Computed values

r²SCAN gives an Al_Zr-F_O pair in HfZrO₄ (Pc) (polar orthorhombic phase, Hf and Zr in alternate (001) planes, charge -2, on the O site with 2 Zr at 2.04 to 2.16 Å and 1 Hf at 2.13 Å, atom: Zr with 6 O at 2.07 to 2.51 Å and 1 F at 2.47 Å, 2.5 Å from the defect) a QTAIM atomic charge of Zr in the ground state of 2.23 e and a Zr Bader charge variation ΔQ with respect to the perfect lattice of -0.44 e. r2SCAN on r2SCAN+rVV10 geometries predicts that a Zr atom (in C2H6NZr; bonded to N, and to 4 O of the surface) of the adsorbed product of the step O-H* + (O)2Zr(NMe2)2* → (O)3Zr(NMe2)* + HNMe2 (earlier: Zr(NMe2)4 binds at O-H and loses NMe2 as HNMe2, then the grafted group loses NMe2 as HNMe2 to another O-H) on hydroxylated monoclinic ZrO2(-111), with 4.5 bridging OH per nm² (coverage 0.75 per nm²) (remark: the product may have lower forms) has an atoms-in-molecules (AIM) charge on Zr in the ground state of 2.46 e, a Bader charge of Zr with the core hole (hole charge included) of 2.47 e and a number of electrons gained by the adsorbate on core-hole formation from Bader analysis, which overestimates the charge transfer of 0.65. r²SCAN predicts that Zr on Mo's site in MoN (Pnma) has a net Bader charge of zirconium of 1.98 e, a Zr site moment, m(Zr) of 0 μB, a relaxation volume ΔV_rel of 3.9 Å^3, a d_min(Zr-N) of 2.20 Å and a d_min(Zr-Mo) of 2.76 Å. r2SCAN on r2SCAN+rVV10 geometries gives a Zr atom (bonded to 4 N, and to 2 Ge of the surface) of intact adsorbed Zr(NMe2)4 on p(2×2) asymmetric-dimer reconstruction of clean Ge(100) (coverage 0.78 per nm²) (remark: less sure, as electrons probably drifted into a level that the hole pulls down) a Bader charge of Zr with the core hole (hole charge included) of 2.03 e and a number of electrons gained by the adsorbate on core-hole formation from Bader analysis, which overestimates the charge transfer of 0.64.